Computed values

At the HSE level, the point defect Ni<sub>Cr</sub> in monoclinic AgCrTiS<sub>4</sub> in P2/m (1-in-4 replacement) shows a net spin magnetisation per cell of 10 μB and a largest atomic spin magnetic moment of 2.914 μB.
According to AM05, the point defect Au<sub>Mg</sub> in orthorhombic MgYCu in Pbcm (1-in-8 replacement) (remark: doubtful: it includes the strain energy of another functional's geometry) has a substitution energy E<sub>sub</sub> of -1.28 eV.
At the N12 level, the point defect Sb<sub>Ga</sub><sup>×</sup> in orthorhombic Hf<sub>5</sub>Ga<sub>2</sub>Sb in Fmmm (32-atom cell, chemical potentials of the pure elements) (remark: doubtful: it includes the strain energy of another functional's geometry) shows a ΔE<sub>f</sub> of -0.56 eV.
According to HSE, trigonal AgCu<sub>2</sub> (11-20) in P-3m1 (4.0 Å thin film) has a density of states N(E) averaged over approximately E<sub>F</sub> ± 0.2 eV of 0.250 states/eV per atom.
According to HISS, the point defect O<sub>As</sub> in B8 AlAs (1-in-18 replacement) has a density of states N(E) averaged over approximately E<sub>F</sub> ± 0.4 eV of 0.070 states/eV per atom.
At the r²SCAN level, the point defect Ge<sub>C</sub> (next to 4 Si) in trigonal HfWSi<sub>2</sub>C<sub>4</sub> in P3m1 (1-in-16 replacement) shows a lattice constant a of 3.282 Å, a lattice parameter c of 11.02 Å, an average of the 4 shortest interatomic distances from the doping site of 2.262 Å and a relative change in volume per atom of 4.682 %.
At the LAK level, Sr3TaN3 in Cmcm (remark: doubtful) shows a hole effective mass (harmonic mean over directions) of 1.249 mₑ.
At the GGA-PBEsol level, monoclinic Gd<sub>2</sub>CuPtAl<sub>8</sub>Ge<sub>4</sub> in C2/m shows a density of 5.902 g/cm3, a nearest-neighbor distance averaged over all atoms of 2.559 Å, a lattice constant a of 20.67 Å, a lattice parameter b of 4.136 Å, a lattice parameter c of 7.156 Å and a β angle of the conventional unit cell of 96.68 deg.
At the HSE level, the point defect Cl<sub>Se</sub> (site 2 of 2) in monoclinic Pb<sub>6</sub>SSe<sub>3</sub>Te<sub>2</sub> in C2/m (x_Cl = 16.7%) shows a calculated widest band gap in the vicinity of the Fermi level of 0.872 eV and a calculated highest occupied to lowest unoccupied eigenvalue gap of 0.000 eV.
According to r²SCAN, orthorhombic CuCd<sub>2</sub>GaSe<sub>4</sub> in Fmm2 has a mean atomic volume of 25.2 A^3/atom.
At the r²SCAN+D3(BJ)-ATM level, the point defect H<sub>i</sub><sup>×</sup> in orthorhombic Zn<sub>3</sub>Sn<sub>2</sub>O<sub>7</sub> in Cmc2<sub>1</sub> (48-atom simulation cell) shows a calculated widest band gap in the vicinity of the Fermi level of 1.819 eV and a calculated highest occupied to lowest unoccupied eigenvalue gap of 0.000 eV.
According to optB88-vdW, the point defect Ba<sub>Ca</sub> in orthorhombic CaZr<sub>2</sub>TeO<sub>8</sub> in Cmmm (1-in-4 replacement) has a calculated widest band gap in the vicinity of the Fermi level of 2.083 eV and a calculated highest occupied to lowest unoccupied eigenvalue gap of 2.083 eV.
According to HSE12, CaLa2O2 in I4/mmm has a density of states N(E) averaged over approximately E<sub>F</sub> ± 0.2 eV of 0.512 states/eV per atom.
According to r²SCAN, the point defect Ga<sub>Si</sub> (site 4 of 5) in tetragonal W<sub>4</sub>GeSi<sub>7</sub> in P4mm (1-in-28 replacement) has a density of states N(E) averaged over approximately E<sub>F</sub> ± 0.4 eV of 0.159 states/eV per atom.
At the r²SCAN level, the point defect Ge<sub>Si</sub> (site 2 of 2) in tetragonal LuSi<sub>2</sub>NbO<sub>8</sub> in I-4 (1-in-8 replacement) shows a substitution energy E<sub>sub</sub> of 3.49 eV.
At the HSE level, a two-dimensional crystal of monoclinic WMoO<sub>6</sub> in Pm (number of layers: 1) shows a calculated lowest direct band-gap energy E<sub>dir</sub> of 3.503 eV.
According to GGA-PBEsol, hexagonal LaRhP (11-20) in P6<sub>3</sub>/mmc (4.1 Å thin film) has an electron work function of 3.79 eV.
According to GGA-PBEsol, tetragonal BaYAu<sub>2</sub> in P4/mmm has a density of states N(E) averaged over approximately E<sub>F</sub> ± 0.4 eV of 0.726 states/eV per atom.
At the r²SCAN level, orthorhombic MgHg<sub>2</sub>Zn<sub>2</sub>Te<sub>5</sub> (100) in Imm2 (6.7 Å thin film) shows a CBM depth below vacuum of 3.83 eV.
At the r²SCAN level, Ta substituting for Ba in trigonal BaSi2 in P-3m1 (1 in 9) shows a density of states N(E) averaged over approximately E<sub>F</sub> ± 0.4 eV of 0.399 states/eV per atom.
According to SevenNet-l3i5 (machine-learned potential), tetragonal Hf<sub>4</sub>Zr<sub>8</sub>Ag<sub>3</sub>Au in I4/mmm has a formation enthalpy of -0.15 eV/atom.
At the r²SCAN level, the point defect Zn<sub>Ga</sub> (site 2 of 3) in tetragonal Sr<sub>2</sub>Rh<sub>3</sub>PtGa<sub>4</sub> in P-4m2 (1-in-16 replacement) shows a density of states N(E) averaged over approximately E<sub>F</sub> ± 0.4 eV of 0.384 states/eV per atom.
According to SOGGA11, the point defect N<sub>O</sub> (6-fold site) in orthorhombic BaTi<sub>2</sub>Nb<sub>2</sub>O<sub>6</sub> in Cmmm (1-in-18 replacement) has a calculated highest occupied to lowest unoccupied eigenvalue gap of 0.000 eV.
At the GGA-PBEsol level, the point defect v<sub>O</sub><sup>×</sup> (next to 2 Fe) in cubic LiSr<sub>4</sub>Fe<sub>3</sub>O<sub>12</sub> in Im-3m (40-atom simulation cell) (remark: doubtful) shows a net spin magnetisation per cell of 20.19 μB.
According to r²SCAN, monoclinic ZrTaC<sub>2</sub> (010) in C2/m (8.0 Å thin film) has an electron work function of 3.52 eV.
According to TM, the (11-20) surface of KTaO3 in R-3 (8.1 Å film) has a CBM depth below vacuum of 2.12 eV.
According to HSE, the (001) surface of MnNi2 in I41/amd (21.5 Å film) (remark: doubtful: it includes the strain energy of another functional's geometry) has a surface formation energy of 1.32 J m-2.
At the DFT-LDA level, the point defect Ge<sub>As</sub> (site 2 of 2) in a sheet of As<sub>2</sub>O<sub>3</sub> (1-in-8 replacement) shows a net spin magnetisation per cell of 1 μB and a largest atomic spin magnetic moment of 0.192 μB.
According to GGA-PBEsol, monoclinic AuAsTe in C2/m has a mean atomic volume of 24.4 A^3/atom.
According to TASK, the point defect Co<sub>W</sub> in wolframite-type MgWO<sub>4</sub> in P2/c (x_Co = 25%) has a net spin magnetisation per cell of 3.003 μB and a largest atomic spin magnetic moment of 1.404 μB.
According to HSE, monoclinic Ti<sub>2</sub>Pt<sub>3</sub>Zn in C2/m has a magnetic moment of 0.11 μB/atom.
At the mBEEF level, orthorhombic NiV<sub>2</sub>O<sub>6</sub> in Amm2 shows a largest atomic spin magnetic moment of 1.681 μB.